Computed values

a-InGaZnO (In:Ga:Zn = 3:2:1), O atom (neighbours Ga at 1.80 Å (which has 4 O), In at 2.10 Å (5 O), In at 2.16 Å (6 O)), pristine structure from quench run 6, 1 eV line broadening, absolute energy scale set by the measured peak of ZnO by r2SCAN with half a core hole (remark: not checked against measurements; a learned potential made the glass) → O K-edge absorption cross section at the 1st of 2 peaks 1.20 Mb, O K-edge absorption cross section at the 2nd of 2 peaks 0.89 Mb
hexagonal La2O3, complex formed by a La-site vacancy and a Ge substitutional on La (V_La–Ge_La), charge -2, atom: O with 1 Ge at 1.76 Å and 3 La at 2.53 to 3.06 Å, 1.8 Å from the defect by r2SCAN ΔSCF (remark: such values missed their lab check) → O 1s BE shift referenced to the same crystallographic site in the pristine host 0.82 eV, O 1s core-level shift with respect to the site-averaged pristine bulk value 0.96 eV, initial-state component of the oxygen 1s XPS chemical shift, referenced to the same crystallographic site in the defect-free host 0.52 eV, final-state contribution to the O 1s core-level shift relative to the same site in the perfect crystal 0.30 eV
one Sn adatom on a bare (010)-oriented NiSi surface (Pnma cell with its shortest axis along b) by r2SCAN+rVV10 (remark: probably depends on the cell's size; the thin slab distorts; the surface is metastable, as it has a lower form) → adatom–Si bond length (shortest) at the lowest-barrier diffusion transition state 2.56 Å, height above the topmost atom of the clean surface at the saddle point of the lowest-barrier hop 1.75 Å, Bader partial charge at the lowest-barrier hop's transition state 0.34 e, absolute value of the Hirshfeld-projected spin moment on the adatom, easiest-hop TS 0.00 μ_B
cubic BN (F-43m) with O on 1.56% of the N sites (1.3×10²¹ cm⁻³), periodic array of neutral dopants, at the undoped r2SCAN lattice, no spin-orbit coupling by HSE06 on r2SCAN geometries (remark: not checked against measurements) → spectral weight of the unfolded band at the Fermi surface 63 %, projection of the band onto O atoms at the Fermi surface 6.8 %, contribution of the replaced host atom to the band at the Fermi surface before doping 0.6 %